DFT results

When monoclinic Ag2GeHgS2Te2 (C2) (ε_[010] = -3%, uniaxial) is calculated with HSE06, the computed band gap is 0.74 eV.

We ran r²SCAN on tetragonal MoRh (P4/mmm) (remark: without LO-TO splitting) and found that its highest zone-center phonon frequency is 189 cm⁻¹.

When tetragonal PtSiSn2Sr (I4mm) is calculated with PET-OMat-S (machine-learned potential) (remark: without LO-TO splitting), the highest zone-center phonon frequency is 354 cm⁻¹.

When tetragonal Mg2O3Zn (I4/mmm) is calculated with PBEsol, the lowest optical phonon at the zone centre (negative if imaginary) is 159.7 cm⁻¹, the mean lattice thermal conductivity at 300 K is 18.50 W/(m K), the lattice thermal conductivity across the c axis at 300 K is 21.05 W/(m K) and the mean lattice thermal conductivity at 300 K with a single isotope of each element is 19.07 W/(m K).